crystal; space group; system; method; result
cubic dicalcium silicide; -; -; r²SCAN; volume per atom 30.5 Å³/atom
Ni2Pd6Te; I4/mmm, #139; -; r²SCAN; "density 10.69 g/cm³; ΔE vs. competing phases 50 meV/atom; cohesive energy (E_coh) 4.11 eV per atom; DOS at E_F 0.70 per eV per atom"
tungsten digermanide (WGe2); Pnma, #62; (102) slab; r²SCAN; surface energy σ 1.73 J/m2
EuPtTiTe5; Cm, #8; -; r²SCAN; formation energy from the elements -0.91 eV per atom
ordered Ti3Cr3Ge1.5Si0.5Sb; P-6, #174; -; r²SCAN; bulk elastic modulus 117 GPa
ScTi4CoPd14; P4/mmm; -; GGA-PBEsol; bulk elastic modulus 199 GPa
TiVSi4; F222, #22; -; r²SCAN; volume per atom 13.2 Å³/atom
Zn7Fe2O10; R3m, #160; -; r2SCAN+U; "density 5.54 g/cm³; ΔE vs. competing phases 32 meV/atom"
La2CuAlO6; R-3, #148; -; r2SCAN+U; "modulus of rigidity 83 GPa; elastic modulus (E) 217 GPa"
Co3RhSi2; P-3m1, #164; -; r²SCAN; "maximum on-site magnetic moment 1.61 μB; saturation magnetization 0.71 T; spin polarization ratio at the Fermi energy (absolute value) 21 %; min(E_non-FM) − E_FM 29 meV per magnetic atom"
Lu2CoRu3; R-3m, #166; -; r²SCAN; magnetic moment 0.14 μB per atom
pyrochlore Bi2Tc2O7; -; -; r2SCAN+rVV10; computed energy band gap 1.07 eV
Sc2Fe3Ru; P6_3/mmc, #194; -; r²SCAN; volume per atom 15.1 Å³/atom
Ca2TiSe4; Cm; -; r²SCAN; formation energy from the elements -1.82 eV per atom
NiIrO4; P-42_1m, #113; -; r2SCAN+U; "modulus of rigidity 91 GPa; elastic modulus (E) 235 GPa"
Ba3HfSe5; Pnma; -; r²SCAN; magnetic moment 0.00 μB per atom